Simulation summary

HSE06 predicts that hexagonal TiAu5 in P-62m has an elastic modulus C44 of 29.07 GPa, a Poisson's ratio (Voigt–Reuss–Hill average) of 0.382, a longitudinal wave velocity of the polycrystalline aggregate of 3.520 km/s, a v_t (polycrystal) of 1.537 km/s and a Debye temperature Θ_D from the average sound velocity of 200.5 K.
PET-OMAD-S (machine-learned potential) gives tetragonal SrZnAsF in P4/nmm an elastic modulus C44 of 32.62 GPa, a Poisson's ratio (Voigt–Reuss–Hill average) of 0.268, a longitudinal wave velocity of the polycrystalline aggregate of 4.225 km/s, a v_t (polycrystal) of 2.380 km/s and a Debye temperature Θ_D from the average sound velocity of 297.3 K.